DFT results

| Compound | System | Functional | Remark | Energy change on moving the solute from a substitutional site in bulk Mo to the most stable segregation site [eV] |
|---|---|---|---|---|
| Pt segregated to the coincidence interface between Mo(110) and body-centered cubic Ta(110) | 1 solute per 0.63 nm², 9:8 surface unit cell match, twist angle 19.5°, Ta strain 1.1% and 1.1% | PBEsol | not checked against measurements; an idealized interface, with no sites tried inside the Ta; an atom of the conductor has entered the other material | -1.32 |